First-principles data

When KSiB3 (R-3m) is calculated with r²SCAN, the K_0 is 101 GPa.

When CrNiSi2 (P2_1) is calculated with r²SCAN, the crystal density is 6.05 g/cc and the Fermi-level density of states is 0.30 per eV per atom.

When HfTa3WB5O20 (I41md) is calculated with HSE06, the HSE06 Young's modulus is 426 GPa, the elastic shear modulus μ at the HSE06 level is 169 GPa and the bulk modulus B is 296 GPa.

When Zr4MnBi2 (I4/mcm) (u: 5.3, double counting: fixed, bands: pbesol, kelvin: 600) is calculated with PBEsol+DMFT at 600 K with U = 5.3 eV and a fixed double counting, the magnetic-ion character at the poorer band edge in DMFT, set to 0 if gapless or if a wide band determines the gap is 0.00 %.